Simulation summary

According to DFT (PBEsol), ScVMo2 in P2/m (-1.5% biaxial strain in the (010) plane) has a cell length a of 2.723 angstrom, a lattice constant b of 4.367 angstrom, a c-axis length of 5.265 angstrom, a theoretical density of 7.716 g/cm³, a mean NN distance of 2.669 angstrom and a minimum first-shell coordination distance d_min of V of 2.651 angstrom.